First-principles data

According to PBEsol, Co5Pd3 [C2/m] has a formation energy from the elements of 0.09 eV atom⁻¹. At the LDA level, F6FeK3 [Fm-3m] (remark: doubtful: it includes the strain energy of another functional's geometry) shows a formation energy from the elements of -2.75 eV atom⁻¹. At the PBEsol level, Mn2FePtPd4 [Pmm2] (remark: not the ground state) shows a formation energy from the elements of -0.14 eV atom⁻¹. According to PBE, PtCoO2 [R-3m] (remark: doubtful: it includes the strain energy of another functional's geometry) has a formation energy from the elements of -0.78 eV atom⁻¹.